Formula, Symmetry, Case, Theory, Remark, Result
polar o-Hf₀.₅Zr₀.₅O₂ co-doped on the cation sublattice with La (12.5%) and W (6.25%), -, "stress-free, one quasi-random Hf13Zr13La4W2O64 cell", r²SCAN+rVV10, -, volume per cation site 35.11 Å³; mean polar displacement of the anions from their fluorite sites 0.252 Å
isolated neutral H–Nb atom pair, -, "lowest electronic state found, classical scattering by the repulsive part of the potential, by centre-of-mass energy", scalar-relativistic PBE0, not checked against measurements, momentum-transfer cross section (at 100 eV) 1.10 Å²; momentum-transfer cross section (at 300 eV) 0.507 Å²; momentum-transfer cross section (at 1000 eV) 0.168 Å²; momentum-transfer cross section (at 3000 eV) 0.0531 Å²
β-Ga₂O₃, "C2/m, No. 12", "Sn_Ga-Hᵢ complex, charge 0, at a 6-fold site of Ga, Cs symmetry, local vibrational mode: the 2nd highest of 3", HSE06 at r²SCAN's lattice, -, harmonic wavenumber 1517 cm-1
the (30-32)[1-210] symmetric tilt grain boundary in hcp Ti, -, -, RPBE, the same calculation in r2SCAN missed its lab check; may depend on the cell's size, grain boundary energy 0.585 J/m²